Crystal	Symmetry	System	Functional	Result
MgP<sub>2</sub>	Pna2<sub>1</sub>, no. 33	-	DFT-HSE06	calculated band gap 2.07 eV
Ga<sub>2</sub>Pt<sub>3</sub>Sr	P6/mmm, no. 191	H<sub>i</sub><sup>0</sup>, 36-atom cell	DFT-r2SCAN	largest host-atom relaxation distance 0.105 Å
NiSrSiN	P4/nmm, no. 129	(100) surface plane, 3.7 Å film	DFT-r2SCAN	workfunction 2.65 eV
GaSc<sub>3</sub>Y<sub>2</sub>N<sub>6</sub>	C2/m, no. 12	-	HISS	calculated E<sub>g</sub>^dir 2.199 eV
niobium diselenide	P-6m2, no. 187	Si<sub>Se</sub> (site 4 of 4), 1 in 24	rVV10	unit cell dimension a 3.530 Å; c 25.46 Å; mean dopant-site bond length (CN = 3) 2.543 Å; change in average atomic volume 1.195 %
Co2PtNiAl2	P4mm	-	PBEsol+SOC	magnetic moment per atom 0.24 Bohr magnetons per atom
RhPd	P-3m1	(0001) surface, 8.9 Å film	DFT-HSE06	average DOS within approximately ±0.2 eV of the Fermi level 0.713 states/eV per atom
GaBa<sub>3</sub>O<sub>5</sub>	I4/mcm, no. 140	v<sub>O</sub><sup>0</sup> (6-fold site), 36-atom cell	DFT-r2SCAN	average DOS within approximately ±0.4 eV of the Fermi level 0.692 states/eV per atom